Simulation summary

At the a mean-field microkinetic model on rev-vdW-DF2 (worse than guessing on published processes) level, thermal ALD of WSi2 on Si-terminated tetragonal WSi2(112) using WF6, SiH4 and H2 in sequence (doses: 10 Pa for 2 s then 100 Pa for 10 s then 100 Pa for 10 s, with 5 s purges) (remark: this model missed its lab check; some by-products' volatility is assumed; saturation is unsure, as dense layers rebuild the surface; self-limited growth; the amount may depend on the film's assumed reach) shows a net areal density of Si atoms added per cycle at 400 °C of 25 atoms/nm² and a net areal density of W atoms added per cycle at 400 °C of 12 atoms/nm².
According to RPBE, C substituting for Si at the coincidence interface of B20 CoSi(001) with Ti-terminated TiN(111) (one solute atom per 1.15 nm², matched at 6:15 surface cells, rotated by 0°, TiN strained by 1.5% and -2.4%) (remark: the same calculation in r2SCAN missed its lab check; an idealized interface, with no sites tried inside the TiN; the interface was relaxed in a higher electronic state; the conductor would break within itself first) has a Rice-Wang strengthening energy per solute atom (positive = strengthening, negative = embrittling), solute remaining on the CoSi surface of 0.74 eV.
At the HSE06 level, the C_{Si}–Co_{i} center in diamond cubic Si (charge 0, spin 1/2, about C2v symmetry, nucleus: Si with 4 Si at 2.33 to 2.40 Å and 1 Co at 2.34 Å, 2.34 Å from the atom with the most spin, mean of 2 alike) (remark: the isotropic part lacks core polarization) shows a Fermi-contact hyperfine coupling a for silicon-29 of -5.85 MHz and an anisotropic ²⁹Si hyperfine constant b (A∥ = a + 2b) of -3.57 MHz.
At the HSE06-D3(BJ)//r2SCAN+rVV10 level, a neutral Ga atom on In's site in clean InN(10-10) (1.61 nm² cell) (remark: r2SCAN+rVV10 missed its lab check) shows an E(top layer) − E(layer 6) of -0.27 eV, an E(layer 2) − E(layer 6) of -0.23 eV, a segregation energy, 6th atomic layer → 3rd atomic layer (negative = favourable) of -0.01 eV and a segregation energy from the sixth to the fourth atomic layer, negative if favourable of -0.03 eV.
At the ωB97X-D3(BJ) level, the transition state of the gas-phase oxidative addition Ir(EtCp) + H2O → IrH(EtCp)(OH) (triplet path) shows an absolute value of the imaginary frequency of 1304 cm^-1, a net charge of the first reactant fragment from Hirshfeld population analysis of 0.04 e and an integrated spin density on the atoms of reactant 1 of 1.73.
At the PBE0-D3(BJ) level, the gas-phase reaction AlBrI2 → AlBrI + I (remark: not checked against measurements) shows a 298 K enthalpy of reaction of 316.0 kJ mol⁻¹ and a ΔS at 298 K and 1 bar of 138 J/(mol K).
In the lab, GaAs (F-43m) shows a defect level below the conduction band of 0.806 eV (for Mo, acceptor, substitutional, Ga site uncertain, luminescence). At the HSE06 level, Mo_{Ga} in zinc-blende GaAs (F-43m) (remark: spin-orbit coupling matters here, and is left out; less sure for a partly filled d or f shell) shows a (0/+) CTL above the VBM of 0.86 eV, a (0/+) CTL below the CBM of 0.49 eV, a (-/0) CTL above the VBM of 1.14 eV and a (-/0) CTL below the CBM of 0.22 eV.
At the transition-state theory on RPBE//r2SCAN+rVV10 level, the reaction O-Hf(NEt2)3* → O-Hf(NEt2)(NEtCHMe)* + HNEt2 (hydrogen transfer between ligands; following O-H* + Hf(NEt2)4 → O-Hf(NEt2)3* + HNEt2; the grafted Hf is bonded to one O and one OH of the surface) on SiO2(101) surface (α-cristobalite) bearing 4.9 OH/nm² as single silanols (surface supercell of 1.63 nm²) (remark: not checked against measurements; the products lie above the transition state) shows a base-10 logarithm of the barrier-crossing rate constant in s⁻¹ at 100 °C of -5.8, a base-10 logarithm of the barrier-crossing rate constant in s⁻¹ at 200 °C of -1.8, a base-10 logarithm of the barrier-crossing rate constant in s⁻¹ at 300 °C of 0.8 and a base-10 logarithm of the barrier-crossing rate constant in s⁻¹ at 400 °C of 2.6.